Q: What does r2SCAN-D4//PBE0-D3(BJ) give for the gas-phase reaction HfBr3 → HfBr2 + Br (remark: not checked against measurements)?
A: The reaction enthalpy at 298 K is 455.7 kJ/mol.